DFT results

## Ti2Fe5SiB2 (P4/mbm)
r2SCAN meta-GGA results
Ti 3d PDOS at E_F (states/eV/Ti atom): 0.18
Fe 3d PDOS at E_F (states/eV/Fe atom): 0.49
Si 3p PDOS at E_F (states/eV/Si atom): 0.040
B 2p PDOS at E_F (states/eV/B atom): 0.050

## NiMo2P3 (C2/m, monoclinic)
r2SCAN meta-GGA results
Mo 4d PDOS at E_F (states/eV/Mo atom): 0.74
Ni 3d PDOS at E_F (states/eV/Ni atom): 0.49
P 3p PDOS at E_F (states/eV/P atom): 0.19

## CuPdHf2 (P4/mmm, tetragonal)
r2SCAN meta-GGA results
Hf 5d PDOS at E_F (states/eV/Hf atom): 1.35
Pd 4d PDOS at E_F (states/eV/Pd atom): 0.22
Cu 3d PDOS at E_F (states/eV/Cu atom): 0.27

## VIr5Ga4 (P4/mmm)
r2SCAN meta-GGA results
V 3d PDOS at E_F (states/eV/V atom): 1.06
Ir 5d PDOS at E_F (states/eV/Ir atom): 0.31
Ga 4s PDOS at E_F (states/eV/Ga atom): 0.053
Ga 4p PDOS at E_F (states/eV/Ga atom): 0.096

## U2LiCs3Se6 (C2/m, monoclinic)
r2SCAN+rVV10 results
U 6d PDOS at E_F (states/eV/U atom): 0.060
U 5f PDOS at E_F (states/eV/U atom): 0.93
Se 4p PDOS at E_F (states/eV/Se atom): 0.043

## orthorhombic AlPdHo
r2SCAN meta-GGA results
Ho 5d PDOS at E_F (states/eV/Ho atom): 0.53
Pd 4d PDOS at E_F (states/eV/Pd atom): 0.12
Al 3p PDOS at E_F (states/eV/Al atom): 0.39

## Pd4Cu3Au (Pmma)
r2SCAN meta-GGA results
Pd 4d PDOS at E_F (states/eV/Pd atom): 0.65
Cu 3d PDOS at E_F (states/eV/Cu atom): 0.17
Au 5d PDOS at E_F (states/eV/Au atom): 0.23

## Zr6AgBi (Fmmm)
r2SCAN meta-GGA results
Zr 4d PDOS at E_F (states/eV/Zr atom): 1.06
Ag 4d PDOS at E_F (states/eV/Ag atom): 0.055
Bi 6s PDOS at E_F (states/eV/Bi atom): 0.024
Bi 6p PDOS at E_F (states/eV/Bi atom): 0.28

## CuY2La (P4/mmm, tetragonal)
r2SCAN meta-GGA results
La 5d PDOS at E_F (states/eV/La atom): 1.60
La 4f PDOS at E_F (states/eV/La atom): 0.16
Y 4d PDOS at E_F (states/eV/Y atom): 1.05
Cu 3d PDOS at E_F (states/eV/Cu atom): 0.13

## AuScGe (P-62m, hexagonal)
r2SCAN meta-GGA results
Sc 3d PDOS at E_F (states/eV/Sc atom): 0.36
Au 5d PDOS at E_F (states/eV/Au atom): 0.026
Ge 4s PDOS at E_F (states/eV/Ge atom): 0.002
Ge 4p PDOS at E_F (states/eV/Ge atom): 0.074

## AlCrRh2 (Fm-3m, cubic)
r2SCAN meta-GGA results
Rh 4d PDOS at E_F (states/eV/Rh atom): 1.11
Cr 3d PDOS at E_F (states/eV/Cr atom): 1.69
Al 3p PDOS at E_F (states/eV/Al atom): 0.13

## RhPt2Te6 (C2/m, monoclinic)
r2SCAN+rVV10 results
Pt 5d PDOS at E_F (states/eV/Pt atom): 0.092
Rh 4d PDOS at E_F (states/eV/Rh atom): 0.23
Te 5s PDOS at E_F (states/eV/Te atom): 0.004
Te 5p PDOS at E_F (states/eV/Te atom): 0.44